Simulation summary

[LAK ΔSCF on r2SCAN geometries] low-density a-InGaZnO₄ model with ρ = 5.53 g·cm⁻³, O atom (neighbours Zn at 2.02 Å (which has 3 O), In at 2.14 Å (5 O), In at 2.26 Å (5 O), In at 2.30 Å (6 O); 2.39 Å from the defect) at an O vacancy holding one H (charge +1; as H on metal; the missing O was bonded to 1 In and 2 Zn; nearest metals Zn at 1.5 Å, Zn at 1.6 Å, In at 2.5 Å, Ga at 2.9 Å and Zn at 3.4 Å) (remark: not checked against measurements; a learned potential made the glass; without the cell's charged background, about 0.2 eV higher per unit of positive charge): core-level O 1s binding-energy shift (relative to its element's mean in the defect-free film) = -0.27 eV
[PBEsol ΔSCF on r2SCAN+rVV10 geometries] α-cristobalite SiO₂(101) surface with 4.9 single silanol groups per nm², O atom (in C6H20HfN3O3Zr; bonded to H and Hf; accepting an H bond from O) of the adsorbed product of the step Hf-O-H* + Zr(NMe2)4 → Hf-O-Zr(NMe2)3* + HNMe2 (earlier: HfCl4 binds at O-H and loses Cl as HCl, then H2O replaces the grafted group's Cl with OH, releasing HCl (three times)), coverage 0.61 per nm² (remark: not checked against measurements; the product may have lower forms): core-level O 1s binding-energy shift (relative to O bonded to 2 H in gaseous H2O) = -1.98 eV